Computed values

When Tl4V2O7 (space group P-3m1) is calculated with PBE (remark: doubtful), the me* is 1.32 m0.
When YSc2GaN4 (space group Cm) (at 12 GPa) is calculated with PBE, the me* is 0.29 m0.
We ran PBEsol on AgHgSbS3 (space group Cc) and found that its me* is 0.58 m0.
When Ga5Al2P2As5 (space group R3m) is calculated with PBE, the me* is 0.06 m0.
When Ge2Sc2Se5 (space group P-3m1) is calculated with r2SCAN+rVV10, the me* is 0.28 m0.
We ran r²SCAN on an ultrathin sheet of ScCl3 (on the lattice of FeCl3) and found that its me* is 1.71 m0.
We ran r2SCAN+D4 on Li3AsO4 (space group Pmn2_1) (+1% biaxial strain in the (001) plane) and found that its me* is 0.59 m0.
We ran r²SCAN on CsCu2Cl3 (space group Cmcm) (+1.6% biaxial strain in the (001) plane) and found that its me* is 0.43 m0.
We ran PBE on Ba3Ti2SnO9 (space group Cmmm) (remark: doubtful) and found that its me* is 1.60 m0.
We ran r²SCAN on SrAl2B2S7 (space group R32) and found that its me* is 0.98 m0.
When β-Si3N4 (space group P63/m) (-0.5% biaxial strain in the (0001) plane) is calculated with PBEsol (remark: doubtful), the me* is 0.49 m0. In the lab, Si3N4 (amorphous) shows an electron mass of 0.5 m_e (film, approximate value).
When Al4Se3S (space group P3m1) (+1.6% biaxial strain in the (0001) plane) is calculated with r2SCAN+rVV10, the me* is 0.47 m0.
We ran PBEsol on GaAlN2 (space group Pmc2_1) (-2% uniaxial strain along [010]) and found that its me* is 0.25 m0.
We ran WC on cubic SrSnO3 and found that its me* is 0.16 m0.
When ilmenite-type MgGeO3 (space group R-3) (+1.5% uniaxial strain along [11-20]) is calculated with r²SCAN, the me* is 0.36 m0.
We ran r²SCAN on YNbO4 (space group P2_1) (-1% biaxial strain in the (001) plane) and found that its me* is 1.73 m0.
When PbSi2N4 (space group Cc) is calculated with GFN1-xTB (tight binding), the me* is 0.48 m0.
When Na2SnPbI6 (space group P4/m) is calculated with PBE, the me* is 0.15 m0.
We ran r²SCAN on W2TeO9 (space group Cmmm) (remark: doubtful) and found that its me* is 0.28 m0.
We ran PBEsol on a sheet of InBiSb4Se6Te3 (remark: doubtful) and found that its me* is 0.26 m0.
We ran PBEsol+D3(BJ) on BaCaC2O6 (space group R-3m) and found that its me* is 0.73 m0.
We ran LDA on orthorhombic GeS (-1% uniaxial strain along [001]) and found that its me* is 0.19 m0.
We ran BLYP on Pb3SnTi2O9 (space group Cm) (-0.5% uniaxial strain along [010]) (remark: doubtful: the cell may not be fully relaxed) and found that its me* is 1.23 m0.
We ran PBEsol on Sc3SbSe3Te3 (space group Cm) (remark: doubtful) and found that its me* is 0.83 m0.